gas-phase reaction of (acac)Ir(cod) with SiH2Cl2 to form Ir(SiHCl2)(cod) and enolic acetylacetone, Hacac: acetylacetone (enol), acac: acetylacetonate, cod: 1,5-cyclooctadiene by ωB97M-V//ωB97X-D3(BJ) → Eckart tunneling factor at the highest transition state (100 °C) 1, Eckart tunneling factor at the highest transition state (200 °C) 1, Eckart tunneling factor at the highest transition state (300 °C) 1, Eckart tunneling factor at the highest transition state (400 °C) 1
Si(111) surface with all other sites capped by H, gain peak (mostly the Si-H stretch of SiH bonded to three Si) in the infrared difference spectrum (after less before, reacting groups only, field normal to the surface, 20 cm-1 line width) of the step Si2H6(g) → Si2H5* + H* (at two neighbouring top atoms (bare Si and bare Si)), supercell cross-section 1.2 nm² by r2SCAN+rVV10 (remark: the product may have lower forms) → harmonic wavenumber 2141 cm-1